MoNi2, (001) film, about 11 Å thick, with Co for the outermost Ni; DFT-LDA; density of states within about 0.2 eV of the Fermi level: 1.318 states/eV per atom; spin polarisation near the Fermi level: -17.97 %; largest spin moment on one atom: 0.652 μB
CoPt3Ni3 (R3m); GAM; density of states within about 0.2 eV of the Fermi level: 1.388 states/eV per atom; spin polarisation near the Fermi level: -73.27 %; largest spin moment on one atom: 2.017 μB
Pd2Au (C2/c); DFT (PBEsol); density of states within about 0.2 eV of the Fermi level: 1.733 states/eV per atom
Ta7Mo (R-3m), (11-20) surface, 6.9 Å film; DFT (PBEsol); density of states within about 0.2 eV of the Fermi level: 1.198 states/eV per atom
LuAgSn, (10-10)-cut slab, about 8 Å thick, with Li for the outermost Ag; DFT (PBEsol); density of states within about 0.2 eV of the Fermi level: 0.692 states/eV per atom
Sc5SiSe4 (100) (I4/m), 4.3 Å film; r2SCAN meta-GGA; density of states within about 0.2 eV of the Fermi level: 0.527 states/eV per atom
LiC6 (10-10) (P6/mmm), 11.2 Å film; WC; density of states within about 0.2 eV of the Fermi level: 0.285 states/eV per atom
MoRu2Ni (100) (Imm2), 4.1 Å film; r2SCAN meta-GGA (remark: doubtful); density of states within about 0.2 eV of the Fermi level: 1.173 states/eV per atom
TaW3 (Immm), (010) surface, 9.0 Å film; rMS-RPBEl; density of states within about 0.2 eV of the Fermi level: 0.672 states/eV per atom
Hf5NbRu6 (001) (Immm), 20.3 Å film; DFT (PBEsol); density of states within about 0.2 eV of the Fermi level: 0.446 states/eV per atom
Sc2Pd2Ge (C2/c); HSE06 hybrid DFT; density of states within about 0.2 eV of the Fermi level: 0.328 states/eV per atom
Ru2RhAl3 (P-3m1), (10-10) surface, 7.3 Å film; HSE06 hybrid DFT; density of states within about 0.2 eV of the Fermi level: 0.324 states/eV per atom